Mn2Mo3Pt2Ni3 (P4/mmm); PBEsol (remark: without LO-TO splitting); highest-frequency Γ mode without LO–TO splitting: 258 cm⁻¹
C$_{14}$H$_{24}$N$_{2}$NiO$_{15}$P$_{4}$ (C2/c, monoclinic), under 1 GPa; r2SCAN+rVV10 (remark: without LO-TO splitting); highest-frequency Γ mode without LO–TO splitting: 3402 cm⁻¹
V2CO (P63/mmc); PBEsol (remark: without LO-TO splitting); highest-frequency Γ mode without LO–TO splitting: 786 cm⁻¹
pyrochlore scandium disilicate; r2SCAN (remark: without LO-TO splitting); highest-frequency Γ mode without LO–TO splitting: 877 cm⁻¹
ordered AlP$_{0.625}$As$_{0.375}$ (Pm, monoclinic); MACE-MPA-0 (machine-learned potential) (remark: without LO-TO splitting); highest-frequency Γ mode without LO–TO splitting: 440 cm⁻¹
Cu$_{2}$Ru$_{3}$Ba (P6/mmm, hexagonal); MACE-MPA-0 (machine-learned potential) (remark: without LO-TO splitting); highest-frequency Γ mode without LO–TO splitting: 185 cm⁻¹
Mg4LaGe3 (P4/mmm); PBEsol (remark: without LO-TO splitting); highest-frequency Γ mode without LO–TO splitting: 299 cm⁻¹
Zr3CoBi (P21/m); PET-OMat-S (machine-learned potential) (remark: without LO-TO splitting); highest-frequency Γ mode without LO–TO splitting: 262 cm⁻¹
Cu2GaScO4 (P-3m1), on the lattice of Cu2GaAlO4; PBEsol (remark: without LO-TO splitting); highest-frequency Γ mode without LO–TO splitting: 836 cm⁻¹
CdPt$_{8}$ (I4/mmm, tetragonal); PET-MAD-S 1.6 (machine-learned potential) (remark: without LO-TO splitting); highest-frequency Γ mode without LO–TO splitting: 179 cm⁻¹
Al$_{6}$CuRh (P-6m2, hexagonal); PET-OMat-S (machine-learned potential) (remark: without LO-TO splitting); highest-frequency Γ mode without LO–TO splitting: 359 cm⁻¹
ScAgS$_{2}$O$_{8}$ (C2/m, monoclinic); MACE-MPA-0 (machine-learned potential) (remark: without LO-TO splitting); highest-frequency Γ mode without LO–TO splitting: 1161 cm⁻¹
LaIr2Al2 (I4/mmm); SevenNet-l3i5 (machine-learned potential) (remark: without LO-TO splitting); highest-frequency Γ mode without LO–TO splitting: 360 cm⁻¹
Ru8Co (I4/mmm); PET-OMat-S (machine-learned potential) (remark: without LO-TO splitting); highest-frequency Γ mode without LO–TO splitting: 241 cm⁻¹
Al$_{3}$Rh$_{4}$W (I4/mmm, tetragonal); PET-OMat-S (machine-learned potential) (remark: without LO-TO splitting); highest-frequency Γ mode without LO–TO splitting: 348 cm⁻¹
As2SSe2 (C2/m); rev-vdW-DF2 (remark: without LO-TO splitting); highest-frequency Γ mode without LO–TO splitting: 292 cm⁻¹
CB$_{4}$Cl$_{6}$O (R3m, rhombohedral), under 1 GPa; MACE-MPA-0+D3(BJ) (machine-learned potential) (remark: without LO-TO splitting); highest-frequency Γ mode without LO–TO splitting: 2135 cm⁻¹
PdAg$_{6}$ (R-3, rhombohedral); MACE-MPA-0 (machine-learned potential) (remark: without LO-TO splitting); highest-frequency Γ mode without LO–TO splitting: 145 cm⁻¹
strontium hexaboride (Pm-3m, cubic), under uniaxial strain of -1.5% in the [110] direction; PET-OMat-S (machine-learned potential) (remark: without LO-TO splitting); highest-frequency Γ mode without LO–TO splitting: 1200 cm⁻¹
PbCdRb$_{2}$Te$_{4}$ (I-42m, tetragonal); BLYP+D3 (remark: without LO-TO splitting); highest-frequency Γ mode without LO–TO splitting: 159 cm⁻¹
hcp Cd (P63/mmc), at 3 GPa; PET-OMAD-S (machine-learned potential) (remark: without LO-TO splitting); highest-frequency Γ mode without LO–TO splitting: 124 cm⁻¹
ordered Hg$_{0.5}$Cd$_{0.5}$S$_{0.75}$Se$_{0.25}$ (Pmm2, orthorhombic); PBEsol (remark: without LO-TO splitting); highest-frequency Γ mode without LO–TO splitting: 278 cm⁻¹
Ag$_{2}$RbPS$_{4}$ (I-42m, tetragonal); PET-OMat-S (machine-learned potential) (remark: without LO-TO splitting); highest-frequency Γ mode without LO–TO splitting: 495 cm⁻¹
PbFe$_{3}$ (P6$_{3}$/mmc, hexagonal); SevenNet-0 (machine-learned potential) (remark: without LO-TO splitting); highest-frequency Γ mode without LO–TO splitting: 193 cm⁻¹